With r²SCAN+rVV10, we obtain for C10H8N2O4S (P-1) a hole mass (at 8° from the normal to the bc plane) of 2.5 m_e, a hole mass (at 4° from b) of 5.5 m_e and a hole mass (at 4° from the normal to the ab plane) of 42 m_e.
With r²SCAN, we obtain for Hf2RuPdSb2 (I-42d) an electrons per atom (filled shells, Hf 5d) of 2.9, a band centre from the valence band top (filled shells, Hf 5d) of -2.32 eV, an electrons per atom (filled shells, Ru 4d) of 7.6, a band centre from the valence band top (filled shells, Ru 4d) of -2.12 eV, an electrons per atom (filled shells, Pd 4d) of 9.2 and a band centre from the valence band top (filled shells, Pd 4d) of -4.25 eV.
With r²SCAN+rVV10, we obtain for Nb2AsS10 (P21212) a mean electron effective mass of 1.10 m_e.
Calculations on MnTl2SnPo4 (I-42m) with r²SCAN+rVV10 yield a mean spins with what they induce (Mn) of 5 μB.
With r²SCAN, we obtain for strontium yttrium tantalate (Sr2YTaO6) (I4/m) an electrons per atom (filled shells, Y 4d) of 1.3, a band centre from the valence band top (filled shells, Y 4d) of -2.23 eV, an electrons per atom (filled shells, Ta 5d) of 2.4, a band centre from the valence band top (filled shells, Ta 5d) of -3.15 eV, an electrons per atom (filled shells, O 2p) of 5.1 and a band centre from the valence band top (filled shells, O 2p) of -1.58 eV.
Calculations on Ba3Zn3Al (Cmcm) with r²SCAN yield a shear modulus of 12.3 GPa, a Young's modulus of 31.5 GPa, a Poisson ratio of 0.28, a density of 4.83 g/cm³, a hydrostatic bulk modulus of 22.4 GPa and a universal anisotropy index of 1.5.
With r²SCAN, we obtain for Zr4AlS8 (F-43m) a mean Bader charge (Al) of 2.32 e, a mean Bader charge (Zr) of 2.00 e and a mean Bader charge (S) of -1.29 e.
With r²SCAN+rVV10, we obtain for C3H5N2O4PZn (P21/c) an electron mass (at 7° from a) of 2.7 m_e, an electron mass (at 7° from the normal to the ab plane) of 3.2 m_e and an electron mass (along b) of 4.7 m_e.
With r²SCAN+rVV10 shifted to the HSE06 gap, we obtain for C6H11N2O4P (P-1) an onset of direct absorption at 1 per μm of 5.06 eV, a computed onset above band gap of 0.20 eV, an onset of direct absorption at 10 per μm of 5.07 eV, a direct absorption at 589 nm of 0.00 per μm and an efficiency of an ideal solar cell 0.5 μm thick by direct absorption of 0.0 %.
With r²SCAN+rVV10, we obtain for Bi2Ca2Ba2Se (I4/mmm) a computed least direct gap of 0.80 eV and a computed band gap with spin-orbit coupling of 0.30 eV.
With r²SCAN, we obtain for sodium hexanitrorhodate(III) (Na3Rh(NO2)6) (R-3m) an energy above hull of 65 meV/atom, a cohesive energy of 4.01 eV/atom and a density of 2.77 g/cm³.
Calculations on AlFe2Ba2F11 (P32) with r²SCAN+U shifted to the HSE06 gap yield a refractive index at 589 nm (across c) of 1.54 and a refractive index at 589 nm (along c) of 1.53.
With r²SCAN, we obtain for Rh4FeHfMg2 (P4/mmm) an electrons per atom (filled shells, Hf 5d) of 3.0, a band centre from the Fermi level (filled shells, Hf 5d) of -2.96 eV, an electrons per atom (filled shells, Fe 3d) of 6.4, a band centre from the Fermi level (filled shells, Fe 3d) of -3.72 eV, an electrons per atom (filled shells, Rh 4d) of 8.6 and a band centre from the Fermi level (filled shells, Rh 4d) of -2.53 eV.
Calculations on InScRb2O4 (P-3m1) with r²SCAN yield an electron density of states mass of 0.56 m_e, an effective density of conduction states at 300 K of 1e+19 per cm³, a distance to the next conduction band of 1.68 eV, a hole mass of 4.2 m_e, a hole density of states mass of 11 m_e and an effective density of valence states at 300 K of 9.1e+20 per cm³.
Calculations on DyGaO3 (Pnma) with r²SCAN yield an electrons per atom (filled shells, O 2p) of 4.9 and a band centre from the valence band top (filled shells, O 2p) of -1.71 eV.
With r²SCAN+rVV10, we obtain for Bi2NaRb5 (P63/mmc) an electrons per atom (filled shells, Rb 4p) of 6.0, a band centre from the valence band top (filled shells, Rb 4p) of -12.23 eV, an electrons per atom (filled shells, Bi 6s) of 1.8, a band centre from the valence band top (filled shells, Bi 6s) of -9.07 eV, an electrons per atom (filled shells, Bi 6p) of 4.6 and a band centre from the valence band top (filled shells, Bi 6p) of -0.39 eV.